Crystal; Symmetry; Case; Theory; Remark; Result
rutile stannic oxide; No. 136; Ni_Sn defect, neutral charge state; DFT-r2SCAN; -; "Ni–O distance to the 4 nearest O neighbors 1.93 Å; spring constant along the Ni–O axis for each of the 4 nearest O atoms 5.1 eV/Å²; d(Ni–O) for the 5th–6th nearest O atoms 1.94 Å; Ni–O stretching force constant for the 5th to 6th nearest O atoms 3.8 eV/Å²"
HCOOH adsorbed on ethylbenzene-precovered Ru(0001) (1.3 PhEt/nm²); -; 1.59 nm² cell, PhEt: ethylbenzene; rev-vdW-DF2; "this method missed its lab check on clean surfaces; the clean surface's cell may differ in width"; change in adsorption energy relative to the clean surface (positive = weaker binding) 0.11 eV